{"formula": "kesterite copper zinc tin selenide", "case": "substitutional S on the Se site, 1 in 20", "xc": "r²SCAN", "length of lattice vector a [Å]": 5.685, "average nearest-neighbor distance at the 4-coordinate dopant site [Å]": 2.348, "change in average atomic volume [%]": -0.790}
{"formula": "TiInK2Cl6", "sg": "R-3", "xc": "GGA-PBEsol", "C13 [GPa]": 12.97, "C33 [GPa]": 19.48, "C44 [GPa]": 5.37, "maximum zone-centre vibrational frequency of the computational cell [cm⁻¹]": 274.6, "highest spin moment of any atom [μ_B]": 0.833, "Voigt-Reuss-Hill Poisson ratio ν_VRH": 0.380}